Within r2SCAN+rVV10, a B atom (bonded to 3 F, and to N of the surface) of intact adsorbed BF3 on AlN(10-10) (clean surface) (surface coverage 1.08 nm⁻²) (remark: at best metastable, as a reacted form is lower; a bond of the surface opens) is found to have a min. B-F bond distance of 1.33 angstrom, a longest B–F bond of 1.51 angstrom, a boron–nitrogen bond distance to the surface of 1.56 angstrom and a perpendicular height above the outermost heavy atom of the adsorbate-free substrate of 1.4 angstrom.